reaction Al(CH3CH(CH2)CH3)(iPr-amd)* → Al(iPr-amd)* + CH3CH(CH2)CH3* on Al/Co-terminated CoAl(110), iPr-amd: N,N'-diisopropylacetamidinate by harmonic transition-state theory on rev-vdW-DF2 (remark: this method missed its lab check on barriers) → log10(kf/s⁻¹) at 200 °C 13.0, log10(kf/s⁻¹) at 300 °C 13.1, log10(kf/s⁻¹) at 400 °C 13.1, log10 of the reverse rate constant in s⁻¹ at 300 °C, per site at unit coverages 7.5
reaction Zr(N(CH3)2)2(Cp)* → Zr(N(CH3)2)(Cp)* + N(CH3)2* on Si-terminated ZrSi2(021) (axes c < a < b) by harmonic transition-state theory on optB88-vdW//rev-vdW-DF2 (remark: the same calculation in rev-vdW-DF2 missed its lab check on barriers; the barrier may be far too high, as the path may not begin at the reactant's lowest pose) → log10(kf/s⁻¹) at 200 °C 9.6, log10(kf/s⁻¹) at 300 °C 10.2, log10(kf/s⁻¹) at 400 °C 10.7, log10 of the reverse rate constant in s⁻¹ at 300 °C, per site at unit coverages 3.3
cleavage of hydrogen from surface-bound CH3CH2CH2, with CH3CHCH2 and H both staying adsorbed, on NbSi2(10-12) terminated by silicon by harmonic transition-state theory on RPBE//rev-vdW-DF2 → log10(kf/s⁻¹) at 200 °C -3.8, log10(kf/s⁻¹) at 300 °C -0.9, log10(kf/s⁻¹) at 400 °C 1.2, log10 of the reverse rate constant in s⁻¹ at 300 °C, per site at unit coverages 3.0
reaction AlH(EtCp)* → Al(EtCp)* + H* on Al/Ir-terminated IrAl(110) by harmonic transition-state theory on r2SCAN+rVV10//rev-vdW-DF2 (remark: the same calculation in rev-vdW-DF2 missed its lab check on barriers; DFT didn't follow the whole path) → log10(kf/s⁻¹) at 200 °C 5.8, log10(kf/s⁻¹) at 300 °C 7.0, log10(kf/s⁻¹) at 400 °C 7.9, log10 of the reverse rate constant in s⁻¹ at 300 °C, per site at unit coverages 0.8
decomposition of adsorbed CHCHCHCHCHCHCC to adsorbed CHCHCHCC and adsorbed CHCHCH on the Cu(111) surface by harmonic transition-state theory on RPBE//rev-vdW-DF2 → log10(kf/s⁻¹) at 200 °C -0.1, log10(kf/s⁻¹) at 300 °C 2.2, log10(kf/s⁻¹) at 400 °C 3.8, log10 of the reverse rate constant in s⁻¹ at 300 °C, per site at unit coverages 9.2
surface reaction SiH2CH2CHCH2_ads → SiHCH2CHCH2_ads + H_ads on NiSi(111), Ni/Si termination by harmonic transition-state theory on optB88-vdW//rev-vdW-DF2 (remark: the same calculation in rev-vdW-DF2 missed its lab check on barriers; the barrier may be too low, as DFT didn't follow the whole path) → log10(kf/s⁻¹) at 200 °C 7.5, log10(kf/s⁻¹) at 300 °C 8.5, log10(kf/s⁻¹) at 400 °C 9.1
loss of one H atom from adsorbed CH3CHCH2N(CH3)CH3 to the surface, forming CH3N(CH3)CH2CHCH2* and H*, on Al-terminated CuAl2(001) (θ phase) by harmonic transition-state theory on rev-vdW-DF2 (remark: this method missed its lab check on barriers) → log10(kf/s⁻¹) at 200 °C -1.3, log10(kf/s⁻¹) at 300 °C 1.2, log10(kf/s⁻¹) at 400 °C 3.0, log10 of the reverse rate constant in s⁻¹ at 300 °C, per site at unit coverages 4.1
CHNH2* → CHNH* + H* on Ru(0001) by harmonic transition-state theory on RPBE//rev-vdW-DF2 → log10(kf/s⁻¹) at 200 °C 3.2, log10(kf/s⁻¹) at 300 °C 5.0, log10(kf/s⁻¹) at 400 °C 6.2, log10 of the reverse rate constant in s⁻¹ at 300 °C, per site at unit coverages 0.4
reaction Mo(EtCp)2* → Mo(EtCp)* + (EtCp)* on Mo(110) by harmonic transition-state theory on RPBE//rev-vdW-DF2 → log10(kf/s⁻¹) at 200 °C 9.7, log10(kf/s⁻¹) at 300 °C 10.3, log10(kf/s⁻¹) at 400 °C 10.7, log10 of the reverse rate constant in s⁻¹ at 300 °C, per site at unit coverages 11.3
surface reaction CH2CNHCH_ads → CH2CNHC_ads + H_ads on CoSi(100), Co/Si termination by harmonic transition-state theory on RPBE//rev-vdW-DF2 → log10(kf/s⁻¹) at 200 °C 2.8, log10(kf/s⁻¹) at 300 °C 4.6, log10(kf/s⁻¹) at 400 °C 5.8, log10 of the reverse rate constant in s⁻¹ at 300 °C, per site at unit coverages 10.5
CHNH2(ads) → NH2(ads) + CH(ads) on Si-terminated t-WSi2(112) by harmonic transition-state theory on rev-vdW-DF2 (remark: this method missed its lab check on barriers; the surface itself rearranges) → log10(kf/s⁻¹) at 200 °C 6.5, log10(kf/s⁻¹) at 300 °C 7.6, log10(kf/s⁻¹) at 400 °C 8.4, log10 of the reverse rate constant in s⁻¹ at 300 °C, per site at unit coverages -6.0
the reaction CH3* → CH2* + H* on Al-terminated Al3Ta(110) by harmonic transition-state theory on optB88-vdW//rev-vdW-DF2 (remark: the same calculation in rev-vdW-DF2 missed its lab check on barriers) → log10(kf/s⁻¹) at 200 °C -4.0, log10(kf/s⁻¹) at 300 °C -1.2, log10(kf/s⁻¹) at 400 °C 0.8, log10 of the reverse rate constant in s⁻¹ at 300 °C, per site at unit coverages 4.0
reaction Ti(CH3CH(CH3)O)4* → Ti(CH3CH(CH3)O)3* + CH3CH(CH3)O* on N/Ti-terminated TiN(100) by harmonic transition-state theory on RPBE//rev-vdW-DF2 → log10(kf/s⁻¹) at 200 °C 0.2, log10(kf/s⁻¹) at 300 °C 2.6, log10(kf/s⁻¹) at 400 °C 4.2, log10 of the reverse rate constant in s⁻¹ at 300 °C, per site at unit coverages 0.8, log₁₀ of the surface reaction probability per collision from the gas phase at 300 °C -18.1
reaction Al(acac)(CH3)* → Al(CH3)* + acac* on Ni(111), acac: acetylacetonate by harmonic transition-state theory on rev-vdW-DF2 (remark: this method missed its lab check on barriers) → log10(kf/s⁻¹) at 200 °C 1.7, log10(kf/s⁻¹) at 300 °C 3.7, log10(kf/s⁻¹) at 400 °C 5.1, log10 of the reverse rate constant in s⁻¹ at 300 °C, per site at unit coverages 11.0
surface reaction CH2C(ads) + O(ads) → CHC(ads) + OH(ads) on Rh(211) by harmonic transition-state theory on RPBE//rev-vdW-DF2 → log10 of the forward rate constant in s⁻¹ at 200 °C, per site at unit coverages 0.3, log10 of the forward rate constant in s⁻¹ at 300 °C, per site at unit coverages 2.5, log10 of the forward rate constant in s⁻¹ at 400 °C, per site at unit coverages 4.0, log10 of the reverse rate constant in s⁻¹ at 300 °C, per site at unit coverages -2.5
dissociation of adsorbed SiHCH3 into adsorbed CH3 and SiH on the Si-terminated CoSi2(111) surface by harmonic transition-state theory on r2SCAN+rVV10//rev-vdW-DF2 (remark: the same calculation in rev-vdW-DF2 missed its lab check on barriers) → log10(kf/s⁻¹) at 200 °C -2.0, log10(kf/s⁻¹) at 300 °C 0.5, log10(kf/s⁻¹) at 400 °C 2.3, log10 of the reverse rate constant in s⁻¹ at 300 °C, per site at unit coverages -0.2
the reaction Ti(CH3)* → Ti(CH2)* + H* on Si-terminated C54-TiSi2(111) by harmonic transition-state theory on r2SCAN+rVV10//rev-vdW-DF2 (remark: the same calculation in rev-vdW-DF2 missed its lab check on barriers; the barrier may be too low, as DFT didn't follow the whole path) → log10(kf/s⁻¹) at 200 °C -1.6, log10(kf/s⁻¹) at 300 °C 0.6, log10(kf/s⁻¹) at 400 °C 2.2, log10 of the reverse rate constant in s⁻¹ at 300 °C, per site at unit coverages 3.5
reaction of adsorbed WOCl4 with adsorbed SiH3 to form adsorbed WOCl3 and SiH3Cl on W(110) by harmonic transition-state theory on r2SCAN+rVV10//rev-vdW-DF2 (remark: the same calculation in rev-vdW-DF2 missed its lab check on barriers) → log10 of the forward rate constant in s⁻¹ at 200 °C, per site at unit coverages 4.7, log10 of the forward rate constant in s⁻¹ at 300 °C, per site at unit coverages 6.1, log10 of the forward rate constant in s⁻¹ at 400 °C, per site at unit coverages 7.1, log10 of the reverse rate constant in s⁻¹ at 300 °C, per site at unit coverages 2.1
Ta(HBr)(NH2)Br3* → Ta(NH2)Br3* + HBr* on TaN(10-11) (ε phase, N-term.) by harmonic transition-state theory on rev-vdW-DF2 (remark: this method missed its lab check on barriers; no saddle was found on the path) → log10(kf/s⁻¹) at 200 °C 13.0, log10(kf/s⁻¹) at 300 °C 13.1, log10(kf/s⁻¹) at 400 °C 13.1, log10 of the reverse rate constant in s⁻¹ at 300 °C, per site at unit coverages 4.5
surface reaction HCN_ads → CH_ads + N_ads on RhAl(110), Al/Rh termination by harmonic transition-state theory on optB88-vdW//rev-vdW-DF2 (remark: the same calculation in rev-vdW-DF2 missed its lab check on barriers) → log10(kf/s⁻¹) at 200 °C -5.0, log10(kf/s⁻¹) at 300 °C -1.9, log10(kf/s⁻¹) at 400 °C 0.3, log10 of the reverse rate constant in s⁻¹ at 300 °C, per site at unit coverages 3.1, log₁₀ of the surface reaction probability per collision from the gas phase at 300 °C -8.4
surface reaction HfNCl2_ads → HfNCl_ads + Cl_ads on HfN(100), Hf/N termination by harmonic transition-state theory on RPBE//rev-vdW-DF2 (remark: the program warned about an electronic state) → log10(kf/s⁻¹) at 200 °C 2.4, log10(kf/s⁻¹) at 300 °C 4.2, log10(kf/s⁻¹) at 400 °C 5.5, log10 of the reverse rate constant in s⁻¹ at 300 °C, per site at unit coverages 5.7
cyclo[CH2CH2CH2CH2CH]* ⟶ cyclo[CH2CH2CH2CHCH]* + H* on NiSi2(111) with Si termination by harmonic transition-state theory on optB88-vdW//rev-vdW-DF2 (remark: the same calculation in rev-vdW-DF2 missed its lab check on barriers) → log10(kf/s⁻¹) at 200 °C -1.3, log10(kf/s⁻¹) at 300 °C 1.2, log10(kf/s⁻¹) at 400 °C 3.0, log10 of the reverse rate constant in s⁻¹ at 300 °C, per site at unit coverages 4.2
the reaction cyclo[CH(SiCl3)CHCHCHCH]* → cyclo[CH(SiCl2)CHCHCHCH]* + Cl* on Ru/Si-terminated CsCl-type RuSi(110) by harmonic transition-state theory on RPBE//rev-vdW-DF2 (remark: DFT didn't follow the whole path) → log10(kf/s⁻¹) at 200 °C -7.7, log10(kf/s⁻¹) at 300 °C -4.0, log10(kf/s⁻¹) at 400 °C -1.5, log10 of the reverse rate constant in s⁻¹ at 300 °C, per site at unit coverages -4.6, log₁₀ of the surface reaction probability per collision from the gas phase at 300 °C -24.0
cleavage of fluorine from surface-bound SiF2CH3, with SiFCH3 and F both staying adsorbed, on TaSi2(10-12) terminated by silicon by harmonic transition-state theory on r2SCAN+rVV10//rev-vdW-DF2 (remark: the same calculation in rev-vdW-DF2 missed its lab check on barriers; the saddle has no imaginary mode on a rigid slab) → log10(kf/s⁻¹) at 200 °C 9.0, log10(kf/s⁻¹) at 300 °C 9.8, log10(kf/s⁻¹) at 400 °C 10.3
surface reaction CHC(CF3)O(ads) + O(ads) → CC(CF3)O(ads) + OH(ads) on Ir(111) by harmonic transition-state theory on rev-vdW-DF2 (remark: this method missed its lab check on barriers) → log10 of the forward rate constant in s⁻¹ at 200 °C, per site at unit coverages -1.2, log10 of the forward rate constant in s⁻¹ at 300 °C, per site at unit coverages 1.3, log10 of the forward rate constant in s⁻¹ at 400 °C, per site at unit coverages 3.1, log10 of the reverse rate constant in s⁻¹ at 300 °C, per site at unit coverages 4.0
SiHCl2* dissociation to SiCl2* + H* over the hexagonal MoSi2(10-11) surface with Si termination by harmonic transition-state theory on r2SCAN+rVV10//rev-vdW-DF2 (remark: the same calculation in rev-vdW-DF2 missed its lab check on barriers; the saddle is mainly another motion than the bond's breaking) → log10(kf/s⁻¹) at 200 °C 12.2, log10(kf/s⁻¹) at 300 °C 12.2, log10(kf/s⁻¹) at 400 °C 12.2, log10 of the reverse rate constant in s⁻¹ at 300 °C, per site at unit coverages 4.8
the reaction Al(CH3)ClF* → Al(CH3)F* + Cl* on Al-terminated RuAl(100) by harmonic transition-state theory on r2SCAN+rVV10//rev-vdW-DF2 (remark: the same calculation in rev-vdW-DF2 missed its lab check on barriers) → log10(kf/s⁻¹) at 200 °C 5.2, log10(kf/s⁻¹) at 300 °C 6.6, log10(kf/s⁻¹) at 400 °C 7.6, log10 of the reverse rate constant in s⁻¹ at 300 °C, per site at unit coverages 11.8, log₁₀ of the surface reaction probability per collision from the gas phase at 300 °C 0.0
SiHF* -> SiH* + F* on RhSi(011) with the MnP structure, Si-terminated, in the b < a < c setting by harmonic transition-state theory on RPBE//rev-vdW-DF2 → log10(kf/s⁻¹) at 200 °C 7.2, log10(kf/s⁻¹) at 300 °C 8.1, log10(kf/s⁻¹) at 400 °C 8.8, log10 of the reverse rate constant in s⁻¹ at 300 °C, per site at unit coverages 6.5
formation of HCN* and H* from CH2N* on the Mo/N-terminated β-Mo2N(001) slab by harmonic transition-state theory on rev-vdW-DF2 (remark: this method missed its lab check on barriers) → log10(kf/s⁻¹) at 200 °C 9.8, log10(kf/s⁻¹) at 300 °C 10.4, log10(kf/s⁻¹) at 400 °C 10.8, log10 of the reverse rate constant in s⁻¹ at 300 °C, per site at unit coverages 8.4
reaction Mo(N(CH3)2)* → Mo(CH3NCH2)* + H* on Si-terminated Mo5Si3(110) by harmonic transition-state theory on r2SCAN+rVV10//rev-vdW-DF2 (remark: the same calculation in rev-vdW-DF2 missed its lab check on barriers; the barrier may be too low, as DFT didn't follow the whole path) → log10(kf/s⁻¹) at 200 °C 4.8, log10(kf/s⁻¹) at 300 °C 6.2, log10(kf/s⁻¹) at 400 °C 7.2, log10 of the reverse rate constant in s⁻¹ at 300 °C, per site at unit coverages 7.9
the reaction SiH3SiH* → SiH3* + SiH* on Si-terminated TiSi(210) (axes b < c < a) by harmonic transition-state theory on optB88-vdW//rev-vdW-DF2 (remark: the same calculation in rev-vdW-DF2 missed its lab check on barriers) → log10(kf/s⁻¹) at 200 °C 8.4, log10(kf/s⁻¹) at 300 °C 9.2, log10(kf/s⁻¹) at 400 °C 9.7, log10 of the reverse rate constant in s⁻¹ at 300 °C, per site at unit coverages 10.4
reaction Al(N(CH3)2)(Cp)* → Al(N(CH3)2)* + (Cp)* on Al-terminated γ-TiAl(110) by harmonic transition-state theory on RPBE//rev-vdW-DF2 → log10(kf/s⁻¹) at 200 °C 6.6, log10(kf/s⁻¹) at 300 °C 7.9, log10(kf/s⁻¹) at 400 °C 8.7, log10 of the reverse rate constant in s⁻¹ at 300 °C, per site at unit coverages 12.3